With DFT (r2SCAN), we obtain for Ti6TeS (Amm2) (1 + 1 superlattice) an average DOS within approximately ±0.4 eV of the Fermi level of 0.819 states/eV per atom.
Calculations on the lanthanum yttrium iron carbide LaYFe₂C₄ (P1, No. 1) ((2+2) SL) with DFT (r2SCAN) yield an average DOS within approximately ±0.4 eV of the Fermi level of 0.400 states/eV per atom, a degree of spin polarisation around EF of -44.33 % and a maximum spin magnetic moment on a single atom of 1.684 Bohr magnetons.